DFT results

Mg2BaGe2 (space group I4/mmm), after r2SCAN structural relaxation by r2SCAN+SOC + Boltzmann transport with a constant mean free path (remark: the same calculation in r2SCAN missed its lab check; the mean Hall coefficient's sign depends on the scattering that is assumed) → Hall carrier concentration nH at 295 K (from the magnitude of the mean RH) 7.89 ×10²² cm⁻³, ratio of Hall mobility to mean free path (in nm) at 295 K 0.125 cm² V⁻¹ s⁻¹
AuSrSi3 (space group I4mm), after r2SCAN structural relaxation by LAK + Boltzmann transport with a constant mean free path (remark: the same calculation in r2SCAN missed its lab check; so anisotropic that a polycrystal's value can lie far from the mean) → Hall carrier concentration nH at 295 K (from the magnitude of the mean RH) 0.801 ×10²² cm⁻³, ratio of Hall mobility to mean free path (in nm) at 295 K 4.22 cm² V⁻¹ s⁻¹
D024 ZrPd3 (space group P63/mmc), r2SCAN structure by r2SCAN+SOC + Boltzmann transport with a constant mean free path (remark: the same calculation in r2SCAN missed its lab check) → Hall carrier concentration nH at 295 K (from the magnitude of the mean RH) 1.34 ×10²² cm⁻³, ratio of Hall mobility to mean free path (in nm) at 295 K 1.36 cm² V⁻¹ s⁻¹
D023 TlPd3, after r2SCAN structural relaxation by r2SCAN + Boltzmann transport with a constant mean free path (remark: this method missed its lab check) → Hall carrier concentration nH at 295 K (from the magnitude of the mean RH) 0.437 ×10²² cm⁻³, ratio of Hall mobility to mean free path (in nm) at 295 K 3.64 cm² V⁻¹ s⁻¹
OsMo2B2 (space group Pnnm), r2SCAN-relaxed structure, c < a < b by r2SCAN+SOC + Boltzmann transport with a constant mean free path (remark: the same calculation in r2SCAN missed its lab check) → Hall carrier concentration nH at 295 K (from the magnitude of the mean RH) 29.5 ×10²² cm⁻³, ratio of Hall mobility to mean free path (in nm) at 295 K 0.149 cm² V⁻¹ s⁻¹
SnIrLu (space group P-62m), after r2SCAN structural relaxation by PBEsol + Boltzmann transport with a constant mean free path (remark: the same calculation in r2SCAN missed its lab check; so anisotropic that a polycrystal's value can lie far from the mean) → Hall carrier concentration nH at 295 K (from the magnitude of the mean RH) 1.39 ×10²² cm⁻³, ratio of Hall mobility to mean free path (in nm) at 295 K 2.65 cm² V⁻¹ s⁻¹
Ta2Se3 (space group P2_1/m), r²SCAN meta-GGA geometry, axes labelled c, a, b from longest to shortest by LAK + Boltzmann transport with a constant mean free path (remark: the same calculation in r2SCAN missed its lab check; so anisotropic that a polycrystal's value can lie far from the mean) → Hall carrier concentration nH at 295 K (from the magnitude of the mean RH) 1.21 ×10²² cm⁻³, ratio of Hall mobility to mean free path (in nm) at 295 K 1.32 cm² V⁻¹ s⁻¹
BaPd2Sb2 (space group I4/mmm), r2SCAN structure by r2SCAN+SOC + Boltzmann transport with a constant mean free path (remark: the same calculation in r2SCAN missed its lab check; without dispersion, so weakly bound layers or chains may lie too far apart) → Hall carrier concentration nH at 295 K (from the magnitude of the mean RH) 15.9 ×10²² cm⁻³, ratio of Hall mobility to mean free path (in nm) at 295 K 0.243 cm² V⁻¹ s⁻¹